Simulation summary

When the 11 O atoms (those within 4 Å of the defect) at interstitial H (charge -1; as H on metal; nearest metals In at 1.8 Å, In at 1.9 Å, In at 2.9 Å, In at 3.2 Å and In at 3.3 Å) in amorphous In-Ga oxide (In:Ga = 3:1) is calculated with r²SCAN (remark: not checked against measurements; a learned potential made the glass; usually not the lowest form at this charge; without the cell's charged background, about 0.2 eV higher per unit of positive charge), the mean O 1s ΔBE (initial state, same atoms, defective minus defect-free) is -0.10 eV. We ran G0W0@r2SCAN + r2SCAN relaxation energies on Be incorporated on the Hf sublattice in monoclinic hafnium(IV) oxide (remark: the host's gap may be too narrow; the carriers probably lie mostly on the host's atoms; not converged with the cell's size; not checked against measurements) and found that its (2+/1+) CTL above the VBM is 1.40 eV. We ran HSE on P incorporated on the O sublattice in hafnon (hafnium(IV) silicate) (chemical potentials referenced to the elemental phases) (remark: an unsure finite-size correction; not checked against measurements) and found that its formation energy at the VBM for charge state +7 is -8.87 eV. When Zn at an Ti site in a-TiSi (averaged over the different sites) is calculated with PBEsol on r2SCAN geometries (remark: not checked against measurements; a learned potential made the glass; some hops end in hardly any well; only 2 sites gave a value; sites were chosen for an easy hop of the host's atom), the vacancy-mediated migration barrier into an adjacent Ti vacancy is 0.29 eV. We ran r2SCAN on HSE06 geometries on O incorporated on the P sublattice neighboring Cd incorporated on the Ga sublattice in zinc-blende gallium monophosphide (charge -1, spin 1/2, about C3v symmetry, nucleus: Ga with 4 P at 2.36 to 2.37 Å, 7.9 Å from the atom with the most spin, mean of 6 alike) (remark: this charge is never the stable one; probably depends on the cell's size) and found that its net spin within the atom's Voronoi cell is 0.006 electrons. We ran r2SCAN on r2SCAN+rVV10 geometries on a surface Ge atom (bonded to 3 Ge, and to I of the adsorbate; 1.7 Å below the adsorbate-free surface's top heavy atom) beside reacted SiH2I2 (split into H3IO2Si (with H2O2 from the slab, with no bond to the surface), H (on Ge) and I (on Ge)) on Ge(100)-(2×1):H,OH with one of each on every dimer and all OH along the same edge of the row (surface coverage 0.78 nm⁻²) (remark: other products may be lower) and found that its ground-state q$_{Bader}$(Ge) is 0.22 e and its atoms-in-molecules (AIM) charge on Ge with the core vacancy present and its charge counted is -0.09 e. We ran LAK on r2SCAN geometries on an In atom (bonded to 6 O; 2.92 Å from the defect) at interstitial H (charge +1; as a hydroxyl; nearest metals In at 2.5 Å, In at 2.6 Å, In at 2.8 Å, In at 2.9 Å and Ga at 3.1 Å) in amorphous In-Ga-Zn oxide (In:Ga:Zn = 2:3:1) (remark: such values missed their lab check, which had only other elements; a learned potential made the glass) and found that its C_Q (e²qQ/h) of ¹¹⁵In is 139 MHz. When an O vacancy in amorphous In-Ga-Zn oxide (In:Ga:Zn = 3:1:2) (168-atom sample no. 3) is calculated with HISS + transition-state theory with r2SCAN prefactors (remark: a learned potential made the glass; not checked against measurements; corrected for the glass's own relaxation), the lg(D / cm² s⁻¹) at 100 °C for q = +2 is -22.1, the lg(D / cm² s⁻¹) at 200 °C for q = +2 is -17.7, the lg(D / cm² s⁻¹) at 300 °C for q = +2 is -14.8 and the lg(D / cm² s⁻¹) at 400 °C for q = +2 is -12.8. We ran ωB97M-V//ωB97X-D3(BJ) on gaseous TeMe(OSiMe3) (name: methyl(trimethylsiloxo)tellurium) (remark: not checked against measurements) and found that its VIE is 7.85 eV, its IE_ad is 7.50 eV, its EA_ad is 0.86 eV and its vertical detachment energy (VDE) of the anion is 2.21 eV. When the reaction Al(C2H5)2(dmap)* → Al(C2H5)(dmap)* + C2H5* on Al-terminated Ni2Al3(10-11) (dmap: 1-dimethylamino-2-propoxide) is calculated with RPBE//rev-vdW-DF2 (remark: no saddle was found on the path), the activation energy along the proposed path, from the adsorbed reactant is 0.50 eV and the maximum energy along the proposed reaction path, relative to the gas-phase reactant is 0.21 eV. We ran RPBE ΔSCF on r2SCAN+rVV10 geometries on an O atom (bonded to 3 W of the surface) of reacted HCOOH (split into CH2O (on W) and O (on W)) on W(110) with one threefold-site O atom per two top-layer W atoms (2×1 periodicity) (surface coverage 0.88 nm⁻²) (remark: not checked against measurements; other products may be lower) and found that its O 1s binding energy shift relative to O bonded to C in gas-phase HCOOH (work function of the adsorbate-free surface added) is -3.53 eV. When gaseous BCl2(NiPr2) (name: dichloro(diisopropylamino)borane) is calculated with ωB97M-V without VV10//ωB97X-D3(BJ), the permanent dipole moment is 3.32 D.